Simulation summary

| Formula | System | Functional | Remark | Result |
|---|---|---|---|---|
| transition state for the gas-phase ligand-exchange reaction SiH3N(CH3)2 + TiCl4 → SiH2ClN(CH3)2 + TiHCl3 | on the S = 0 spin surface | ωB97X-D3(BJ) | - | Ti-H distance (forming bond) 1.84 Å; Ti-H Mayer bond order (forming bond) 0.41 |
| bixbyite yttrium oxide | manganese substituting for yttrium, 6-fold O-coordinated Y site, mean distance 2.28 Å, total magnetic moment 4 μB for q = +2 and 3 μB for q = +1 | DD-r²SCAN + one-dimensional multiphonon theory with HSE06 coupling | the same atoms are lower as another defect; the host also self-traps holes; from an extrapolated curve; such values missed their lab check badly, and real capture can be far faster | direct multiphonon capture cross-section at 300 K (hole capture at charge +1) 5.5e-19 cm² |